DFT-HSE06 gives a F–Si defect pair (F_O–Si_Hf) in polar orthorhombic hafnia (Pca2₁, orthorhombic) (charge 0, spin 1/2, on the O site with 3 Hf at a mean 2.10 Å, about C1 symmetry, nucleus: O with 1 Si at 1.70 Å and 2 Hf at 2.10 to 2.23 Å, 1.7 Å from the atom with the most spin) (remark: this charge is never the stable one; the electron may be partly the host's own) a Np↑ − Np↓ in the atom's PAW sphere of 0.027 electrons.